DFT results

HSE06 on r2SCAN geometries predicts that an H on metal at interstitial H (charge -1) in amorphous In-Ga-Zn-O (In:Ga:Zn = 5:1:6) (remark: such values missed their lab check, which had only other elements; a learned potential made the glass; some sites include a lasting rearrangement of the glass; most sites probably have a lower form) has a size of the quadrupole coupling C_Q of ²H (mean over 16 sites) of 0.050 MHz, a size of the quadrupole coupling C_Q of ²H (lowest of 16 sites) of 0.014 MHz, a size of the quadrupole coupling C_Q of ²H (highest of 16 sites) of 0.076 MHz, a scatter (1σ) of the size of the quadrupole coupling C_Q of ²H (over 16 sites) of 0.016 MHz, a size of the quadrupole coupling C_Q of ²H (mean over the 6 sites where it's bonded to 1 In and 1 Zn) of 0.055 MHz and a size of the quadrupole coupling C_Q of ²H (mean over the 4 sites where it's bonded to 2 Zn) of 0.049 MHz.

LAK on r2SCAN geometries predicts that an H on metal at an O vacancy holding two H (charge 0) in amorphous InGaZnO4 (cooled at 3 K/ps) (remark: such values missed their lab check, which had only other elements; a learned potential made the glass; some sites include a lasting rearrangement of the glass) has a size of the quadrupole coupling C_Q of ²H (mean over 14 sites) of 0.065 MHz, a size of the quadrupole coupling C_Q of ²H (lowest of 14 sites) of 0.042 MHz, a size of the quadrupole coupling C_Q of ²H (highest of 14 sites) of 0.089 MHz and a scatter (1σ) of the size of the quadrupole coupling C_Q of ²H (over 14 sites) of 0.013 MHz.